Simulation summary

Compound & Symmetry & Theory & Deformation potential Ξ of the conduction band [eV] \\
\hline
tetragonal ordered Mg0.5Cd0.5S & P-4m2 & strained cells' levels (r2SCAN, without spin-orbit coupling) & 3.2 \\